Formula	Case	Functional	Remark	Te 3d BE shift referenced to the tellurium-on-phosphorus defect with charge +1 [eV]
GaP	complex formed by Te at the P position and a vacancy on the Ga sublattice (Te_P–V_Ga), charge -2, atom: Te with 3 Ga at 2.61 Å, part of the defect	PBEsol ΔSCF on r²SCAN geometries	such values missed their lab check, which had only other elements; one k-point can split like atoms by about 0.3 eV	-1.23